DFT results

According to r2SCAN+SOC, rhombohedral W2Ta3 (No. 166) has a DOS near E_F (about ±0.2 eV) of 0.828 states/eV per atom.
At the MS-PBEl level, orthorhombic Sc4As3S (No. 65) (+2% biaxial strain in the (001) plane, other dimensions held) shows a DOS near E_F (about ±0.2 eV) of 0.236 states/eV per atom.
According to GFN1-xTB (tight binding), Ge2Si3C3 (P3m1) has a DOS near E_F (about ±0.2 eV) of 0.232 states/eV per atom.
According to HSE06, beta-Ti3Au (Pm-3n) has a DOS near E_F (about ±0.2 eV) of 0.595 states/eV per atom.